Calculated properties

Crystal, System, Functional, Remark, Energy of the transition state relative to the gas-phase reactant [eV]
reaction Mo((CH3)3CN)2(N(CH3)2)2* → Mo((CH3)3CN)(N(CH3)2)2* + (CH3)3CN* on Mo(321) precovered with 1.8 (CH3)3CN per nm², slab area 1.67 × 10⁻¹⁴ cm² per cell, rev-vdW-DF2, this method missed its lab check on clean surfaces' barriers, -3.02
the reaction SiH2Cl2* → SiH2Cl* + Cl* on Si-terminated NbSi2(10-12) precovered with 9.1 Cl per nm², 1.53 nm² cell, rev-vdW-DF2, "this method missed its lab check on clean surfaces' barriers; the layer has a lower arrangement that the search missed; the surface itself rearranges; counts from the reactant's rearranged layer; the top may be too high, as its layer is in a higher form than the reactant's; the search may have missed a lower arrangement of the layer; may include a further rebuilding of the surface; any barrier to entering the layer is left out; only an estimate, as no saddle converged", 1.40